We ran r2SCAN+U on Na9U3Si4O20F2 (space group P2/m, no. 10) and found that its magnetic moment per atom is 0.0 μB/atom.
When Ti5Mn4In (space group P4/mmm, no. 123) is calculated with r²SCAN, the magnetic moment per atom is 0.2 μB/atom.